Simulation summary

compound  symmetry  functional  remark  formation energy [eV per atom]
YSc$_{2}$Ga$_{3}$N$_{6}$  Cm, #8  DFT-PBEsol  -  -1.04
CaSrZr$_{2}$O$_{6}$  Cmmm, #65  DFT-r2SCAN  -  -3.59
Nb$_{3}$TiO$_{8}$  C2/m, #12  DFT-PBE  -  -2.68
TaCu$_{5}$  R-3c, #167  DFT-PBE  -  0.14
AgCu$_{2}$Ti$_{2}$  R3m, #160  DFT-PBE  -  0.11
Ti$_{2}$VC$_{3}$  I4/mmm, #139  MACE-MPA-0 (machine-learned potential)  -  -0.75
Sn$_{4}$S$_{6}$SeTe  P3m1, #156  DFT (LDA)  doubtful: it includes the strain energy of another functional's geometry  -0.18
Na$_{2}$NCl  P-6m2, #187  PET-MAD-S 1.6 (machine-learned potential)  -  -1.01
La$_{2}$RuAlO$_{6}$  P4/mmm, #123  DFT (LDA)  -  -3.05
Co2HfV2  I4/mmm  PET-OMat-S (machine-learned potential)  -  0.06
HfPdNi$_{2}$Ge$_{2}$  P4mm, #99  DFT-PBE  doubtful: it includes the strain energy of another functional's geometry  -0.41
NbPbC$_{2}$  P-3m1, #164  DFT-PBEsol  -  0.77